## C-type Y2O3, complex formed by N replacing O and F replacing O, charge 0, C1 symmetry, local vibrational mode: the only one
RPBE at r2SCAN's lattice results
remark: its lab check passed, but had no case like this; may lie within the host's longitudinal optical band
harmonic wavenumber: 645 cm^-1

## amorphous ternary oxide containing indium and gallium in a mole ratio of 2 to 1, In atom (with a share of the trapped electrons; neighbours O at 2.09, 2.14, 2.17 and 2.37 Å; nearest metal Ga at 2.91 Å; 1.74 Å from the defect) at an O vacancy (charge 0; the missing O was bonded to 1 In and 2 Ga; nearest metals In at 1.7 Å, Ga at 1.8 Å, Ga at 2.5 Å, Ga at 3.3 Å and In at 3.4 Å)
LAK ΔSCF on r2SCAN geometries results
remark: not checked against measurements; a learned potential made the glass; includes a lasting rearrangement of the glass
indium 3d core-level binding energy minus its mean value in the film without defects: -0.23 eV